Computed values

According to RPBE//r2SCAN+rVV10, the reaction Si2Cl6(g) → SiCl3* + SiCl3* (dissociative adsorption) at the two atoms of one dimer (bare Ge and bare Ge) on hydrogen-passivated (2×1) reconstruction of the germanium (001) surface, outside the reaction site (2.56 nm² cell) (remark: r2SCAN+rVV10 missed its lab check on barriers; a higher saddle may lie on the way; a lower path may exist; other bonds change too) has an Ea (relative to an intermediate) of 2.24 eV, an ETS relative to separated reactants of 1.68 eV and a backward barrier, largest climb from a minimum to a saddle of 2.30 eV.

According to ωB97M-V//r2SCAN+rVV10 with a CCSD(T) cluster correction, the reaction O-ZnMe* + H → O-Zn* + CH4 (ligand's removal by a hydrogen atom; following O-H* + ZnMe2 → O-ZnMe* + CH4; the grafted Zn is bonded to one O of the surface) on α-cristobalite SiO2(101) with 4.9 single silanols per nm² (1.63 nm² cell) (remark: not checked against measurements) has a surface reaction barrier from the adsorbed reactant, E_act of 0.69 eV, an ETS relative to separated reactants of 0.69 eV, a reverse barrier height with respect to the products in their adsorbed state of 2.22 eV and an overall energy barrier including desorption (largest rise from any state to a later one) of 0.69 eV.